Computed values

B0.902N0.098:H glass (18 at.% H, density 2.446 g/cm³)
functional: r2SCAN+rVV10
remark: a learned potential made the glass; the glass is under strong stress; this method failed its lab check; its conductivities tend to be low
κAF(100 K): 0.446 W/(m K)
κAF(150 K): 0.786 W/(m K)
κAF(200 K): 1.09 W/(m K)
κAF(250 K): 1.34 W/(m K)
κAF(400 K): 1.81 W/(m K)
κAF(500 K): 1.98 W/(m K)